Crystal & Symmetry & Case & Functional & Remark & Result \\
\hline
MgCd5Se6 & R3 & S substituting for Se (site 2 of 4), 1 in 12 & LMBJ & - & computed widest DOS gap near the Fermi level E$_{F}$ 2.312 eV; computed energy gap between occupied and unoccupied states 2.312 eV \\
Y$_{3}$PO$_{3}$ & P$\bar{1}$ & - & DFT (r2SCAN) & - & length of lattice vector a 3.699 Å; b 6.664 Å; cell length c 10.32 Å \\
Mg$_{3}$Tl$_{4}$Al$_{2}$ & C2/m & - & BEEF-vdW & - & power reflection coefficient at 589 nm 83.46 %; real refractive index (589 nm) 1.573; optical extinction coefficient at a wavelength of 589 nm 5.606; real refractive index (193 nm) 0.188; optical extinction coefficient at a wavelength of 193 nm 1.681 \\
VCoNi$_{2}$Si$_{5}$(100) surface & Imm2 & 3.8 Å film & DFT (r2SCAN) & - & surface energy per unit area 1.83 J/m^2 \\
CoAgAl$_{2}$ & Fm$\bar{3}$m & neutral antisite Al on the Ag sublattice, 32-atom cell & DFT (PBEsol) & - & mean density of states in a window of roughly ±0.4 eV centred on E$_{F}$ 0.539 states/eV per atom \\
NdSF(100) surface & P4/nmm & 5.8 Å film & DFT (PBEsol) & - & total magnetic moment per atom 1.00 Bohr magnetons per atom \\
Bi$_{2}$O$_{2}$Te & I4/mmm & Te-site As, 1 in 5 & SCAN+rVV10 & - & computed energy gap between occupied and unoccupied states 0.000 eV \\
Pt4Ni5 & I4/mmm & (100) surface, 3.9 Å film & DFT (PBEsol) & doubtful & total magnetic moment per atom 0.63 Bohr magnetons per atom \\
Hf$_{3}$FeRh$_{2}$(110) surface & P4/mmm & 8.8 Å film & hybrid DFT (HSE06) & - & total magnetic moment per atom 0.21 Bohr magnetons per atom \\
CsRbTl$_{2}$I$_{4}$ & P2/m & neutral Tl vacancy (site 2 of 2), 32-atom cell, from the pure elements & DFT (PBEsol) & - & E$_{f}$ 2.02 eV \\
Ca$_{3}$NiCu & P2$_{1}$/m & - & PET-OMat-S (machine-learned potential) & - & bulk elastic modulus 34 GPa \\
Ni8InSn2 & Immm & (001) surface, 10.9 Å film & hybrid DFT (HSE06) & - & computed bandgap 0.00 eV \\
Sr2CdAs2 & Cmc21 & Sn substituting for As (6-fold site), 1 in 12 & r2SCAN+D3(BJ)-ATM & - & M$_{tot}$ per cell 0.998 μ_B; maximum local spin moment 0.271 μ_B \\
FeIn$_{3}$ & P4$_{2}$/mnm & - & PET-OMat-S (machine-learned potential) & - & mean atomic volume 21.2 A^3/atom \\
Au$_{5}$Ag$_{4}$ & I4/mmm & neutral Ag self-interstitial, 27-atom cell & DFT (r2SCAN) & - & maximum host-atom displacement 0.407 Å \\
FeCl3 & P1 & Sn substituting for Fe (site 1 of 2), 1 in 8 & vdW-DF-C09 & - & M$_{tot}$ per cell 4 μ_B; maximum local spin moment 3.614 μ_B \\